Calculated properties

Compound  Space group  Theory  Result
AlCNa2O7P  P2_1/m, monoclinic  r2SCAN shifted to the HSE06 gap  nb(589 nm) 1.48; refractive index for 589 nm light polarised at an angle of 15° to the a-axis 1.54; n(589 nm) at 13° from c 1.57
BiCdHSr  P4/nmm, tetragonal  r2SCAN shifted to the HSE06 gap  RI at 589 nm (polarization ⊥ c) 4.57; refractive index along the c axis at 589 nm 4.74
Bi3Br2LiO4  Amm2, orthorhombic  r2SCAN shifted to the HSE06 gap+SOC  refractive index na at 589 nm 2.47; nb(589 nm) 2.48; refractive index along the c axis at 589 nm 2.29
NiRuSbO6  P-31c  r2SCAN+U shifted to the HSE06 gap  RI at 589 nm (polarization ⊥ c) 2.92; refractive index along the c axis at 589 nm 2.62